First-principles data

r²SCAN predicts that Bi on Zr's site in monoclinic ZrO2 (P21/c) (net spin 1 μB at charge 0 and 0 μB at charge -1) (remark: one charge is never the lowest (negative U)) has a mass-weighted displacement ΔQ between the charge states (0/-1) of 1.26 amu^½ Å and a largest displacement of an atom between the charge states (0/-1) of 0.11 Å.
r²SCAN gives the Ni_In defect in InP (spin-polarized, total moment 3 μB at charge state 0 and 2 μB at charge state -1) a mass-weighted displacement ΔQ between the charge states (0/-1) of 2.17 amu^½ Å and a largest displacement of an atom between the charge states (0/-1) of 0.12 Å.
DD-r²SCAN gives the (B_C–Mg_Si) defect complex in 4H-SiC (P6_3mc, no. 186) (C(k) and Si(k) sites, spin moment 0 μB in the -1 charge state and 1 μB in the -2 charge state, with the -1 state in a metastable geometry) a mass-weighted displacement ΔQ between the charge states (-1/-2) of 0.81 amu^½ Å and a largest displacement of an atom between the charge states (-1/-2) of 0.13 Å.
HISS predicts that the (F_O–Mg_Si) defect complex in quartz (SiO2) (P3_221, no. 154) (spin-polarized, total moment 1 μB at charge state 0 and 0 μB at charge state -1) has a mass-weighted displacement ΔQ between the charge states (0/-1) of 2.48 amu^½ Å and a largest displacement of an atom between the charge states (0/-1) of 0.22 Å.
HSE06+D3(BJ) gives the O interstitial near the amorphous HfO2/monolayer WSe2 interface (0.2 Å into the monolayer WSe2 from interface 1, bonded to 1 Hf + 1 Se at charge 0, bonded to 3 Hf at charge -2) (remark: one site in one model; one charge is only metastable; the defect moves or rebonds away from this site; not converged with the cell's size; its depth differs with its charge; this method missed its lab check; includes rebonding) a mass-weighted displacement ΔQ between the charge states (0/-2) of 28.7 amu^½ Å.
HSE gives an interstitial H atom near the interface of a GeO2 layer on Ge(001) (0.3 Å from interface 2 in a-GeO2, bonded to 1 O for q = +1 and to 1 O for q = -1) (remark: one site in one model; includes a wider rearrangement of the stack; the H stays a proton, with its electrons on the stack's own atoms; this method missed its lab check; includes rebonding) a mass-weighted displacement ΔQ between the charge states (+1/-1) of 17.2 amu^½ Å.
HISS gives Re on Mg's site in MgO (Fm-3m) (net spin 2 μB at charge +1 and 1 μB at charge 0) a mass-weighted displacement ΔQ between the charge states (+1/0) of 1.09 amu^½ Å and a largest displacement of an atom between the charge states (+1/0) of 0.10 Å.
HSE gives the Cu_Al defect in rhombohedral LaAlO3 (R-3c, no. 167) (spin-polarized, total moment 1 μB at charge state +1 and 2 μB at charge state 0) a mass-weighted displacement ΔQ between the charge states (+1/0) of 1.84 amu^½ Å and a largest displacement of an atom between the charge states (+1/0) of 0.10 Å.
HSE predicts that Zn on Al's site next to a vacancy of Al in wurtzite AlN (P63mc) (net spin 3 μB at charge +1 and 2 μB at charge 0) (remark: the same atoms are lower as another defect; the spin is unsure; may be a broken-symmetry spin state) has a mass-weighted displacement ΔQ between the charge states (+1/0) of 1.71 amu^½ Å and a largest displacement of an atom between the charge states (+1/0) of 0.18 Å.
HSE gives interstitial O near the interface of amorphous HfO2 on amorphous SiO2 (3.4 Å into the amorphous HfO2 from interface 2, bonded to 2 O at charge +2, bonded to 4 Hf at charge -2) (remark: one site in one model; includes a wider rearrangement of the stack; the defect moves or rebonds away from this site; this method missed its lab check; includes rebonding) a mass-weighted displacement ΔQ between the charge states (0/-2) of 18.5 amu^½ Å.
DD-r²SCAN gives F on O's site next to Lu on Hf's site in monoclinic HfO2 (P21/c) (on the O site with 3 Hf neighbours at a mean 2.08 Å, net spin 0 μB at charge 0 and 1 μB at charge -1) (remark: depends on the cell's size) a mass-weighted displacement ΔQ between the charge states (0/-1) of 2.49 amu^½ Å and a largest displacement of an atom between the charge states (0/-1) of 0.20 Å.
HSE gives N on O's site near the interface of amorphous Al2O3 on amorphous InGaZn4O7 (2.2 Å into the amorphous InGaZn4O7 from interface 1, at a site bonded to 4 Zn) (remark: one site in one model; includes a wider rearrangement of the stack; this method missed its lab check; includes rebonding) a mass-weighted displacement ΔQ between the charge states (+4/0) of 31.3 amu^½ Å.
HSE predicts that the O interstitial near the amorphous Al2O3/bixbyite In2O3(001) interface (2.7 Å into the amorphous Al2O3 from interface 2, bonded to 1 Al + 1 In + 1 O at charge +2, bonded to 3 Al at charge -2) (remark: one site in one model; a metastable level; not converged with the cell's size; its depth differs with its charge; this method missed its lab check; includes rebonding) has a mass-weighted displacement ΔQ between the charge states (+2/+1) of 5.5 amu^½ Å.
HSE predicts that Cu on Zn's site in ZnTe (F-43m) (net spin 1 μB at charge 0 and 0 μB at charge -1) has a mass-weighted displacement ΔQ between the charge states (0/-1) of 1.92 amu^½ Å and a largest displacement of an atom between the charge states (0/-1) of 0.06 Å.
r²SCAN gives Rh on Hf's site in HfZrO4 (Pc) (net spin 1 μB at charge -2 and 0 μB at charge -3, in a metastable form at charge -2) a mass-weighted displacement ΔQ between the charge states (-2/-3) of 3.20 amu^½ Å and a largest displacement of an atom between the charge states (-2/-3) of 0.44 Å.
HSE gives N on O's site next to a vacancy of O in beta-Ga2O3 (C2/m) (on the O site with 4 Ga neighbours at a mean 2.01 Å and the O site with 3 Ga neighbours at a mean 1.87 Å, net spin 1 μB at charge 0 and 0 μB at charge -1, in a metastable form at charge 0) (remark: one charge is never the lowest (negative U)) a mass-weighted displacement ΔQ between the charge states (0/-1) of 3.37 amu^½ Å and a largest displacement of an atom between the charge states (0/-1) of 0.25 Å.
HSE gives an interstitial H atom near the interface of Al2SiO5 with GaN(0001) (interface 2: Al2SiO5 on the (000-1) N-terminated face of GaN, site 0.3 Å into the GaN, bonded to 1 N at q = +1, to 1 Si at q = -1) (remark: one site in one model; this method missed its lab check; includes rebonding) a mass-weighted displacement ΔQ between the charge states (+1/-1) of 8.4 amu^½ Å.
HISS predicts that the Cu_i defect in α-Al2O3 (R-3c, no. 167) (spin-polarized, total moment 1 μB at charge state 0 and 0 μB at charge state -1, not the lowest-energy structure but a metastable one at charge state 0) (remark: one charge is never the lowest (negative U)) has a mass-weighted displacement ΔQ between the charge states (0/-1) of 4.24 amu^½ Å and a largest displacement of an atom between the charge states (0/-1) of 0.63 Å.
HISS predicts that the Cr_Ge defect in rutile GeO2 (P4_2/mnm, no. 136) (spin-polarized, total moment 2 μB at charge state 0 and 3 μB at charge state -1) has a mass-weighted displacement ΔQ between the charge states (0/-1) of 0.94 amu^½ Å and a largest displacement of an atom between the charge states (0/-1) of 0.08 Å.
HISS predicts that the Sb_Ga defect in GaSb (spin-polarized, total moment 1 μB at charge state +1 and 0 μB at charge state 0) has a mass-weighted displacement ΔQ between the charge states (+1/0) of 2.08 amu^½ Å and a largest displacement of an atom between the charge states (+1/0) of 0.07 Å.
HSE gives H_i near the a-Al2O3/a-Si3N4 interface (d = 2.3 Å from interface 2 into a-Si3N4, bonding: 1 N (q = +1), 1 Si (q = -1)) (remark: one site in one model; this method missed its lab check; includes rebonding) a mass-weighted displacement ΔQ between the charge states (+1/-1) of 12.0 amu^½ Å.
HSE gives nitrogen vacancy near the Si3N4/Si(001) interface (2.3 Å from interface 2 in a-Si3N4, coordinated by 3 Si) (remark: one site in one model; includes a wider rearrangement of the stack; the carrier is trapped on other atoms nearby; its rebonding leaves an atom further out short of a bond; this method missed its lab check) a mass-weighted displacement ΔQ between the charge states (+1/0) of 2.9 amu^½ Å.
HSE gives V_O defect in the interface region of a-HfO2 on a-Al2O3 (at a depth of 0.1 Å in amorphous Al2O3 from interface 1, with 1 Al and 2 Hf nearest neighbors) (remark: one site in one model; the glass itself may hold the carrier; the defect moves or rebonds away from this site; a lower structure may be missing; this method missed its lab check; includes rebonding) a mass-weighted displacement ΔQ between the charge states (+2/-1) of 16.3 amu^½ Å.
r²SCAN gives interstitial H in zinc-blende ZnS (F-43m) (net spin 0 μB at charge +1 and 1 μB at charge 0) (remark: one charge is never the lowest (negative U)) a mass-weighted displacement ΔQ between the charge states (+1/0) of 7.58 amu^½ Å and a largest displacement of an atom between the charge states (+1/0) of 2.27 Å.